HISS run on interstitial H in amorphous In-Ga-Zn-O with an In:Ga:Zn atomic ratio of 1:1:2, E_F = E_CBM, μ = ½E(H2) (remark: a learned potential made the glass; not checked against measurements) finished: standard deviation over samples of the formation energy at the most stable site, charge +1 = 0.12 eV, inter-sample SD of ΔE_f at the energetically preferred site in the -1 charge state (only the hydride included in the -1 state) = 0.23 eV
DFT-PBEsol run on NiAl in Pm-3m, Al on Ni's site paired with one Ni vacancy (remark: not checked against measurements) finished: binding energy (positive = bound) for Ni vacancy and Al on Ni's site = 0.07 eV